Computed values

compound; space group; system; method; remark; result; experiment
MgCd₂S₃; P3m1; neutral vacant Cd site (site 1 of 2), 24-atom supercell, elemental reference states; GGA-PBEsol; doubtful; E_f 4.17 eV; -
Ga5Al2Sb7; I-4m2; Sn substituting for Sb (site 4 of 4), 14.3% Sn; r2SCAN+D3(BJ)-ATM; -; calculated energy gap between occupied and unoccupied states 0.000 eV; -
InGa5Te3Se3; Cm; sheet, 2 layers; r2SCAN+D3(BJ)+SOC; -; calculated band gap Eg 1.66 eV; -
orthorhombic BaTiO₃; -; Ce substitutional on Ba, site fraction 1/6; OFR2; doubtful: the moment doesn't fit the electron count, so bands are partly filled on this k-mesh; "calculated widest DOS gap near the Fermi level EF 1.798 eV; calculated energy gap between occupied and unoccupied states 0.000 eV"; undoped BaTiO3 (tetragonal, P4mm): band gap = 3.3 eV
YScInAl(110) surface; F4̄3m; thickness t = 7.5 Å; r2SCAN+SOC; -; DOS near EF (about ±0.2 eV) 1.003 states/eV per atom; -
Ba₂Y₂O₅(010) surface; C2/m; thickness t = 8.5 Å; HSE06 hybrid DFT; -; calculated lowest direct bandgap 3.482 eV; -
Hf₃TiIn(001) surface; Cmcm; thickness t = 4.4 Å; PET-OMAD-S (machine-learned potential); -; E_surf 1.45 J/m^2; -
Hf₈C₃N₂; C2/m; S substitutional on C (site 2 of 2), site fraction 1/6; GGA-PBEsol; -; substitution energy 0.45 eV; -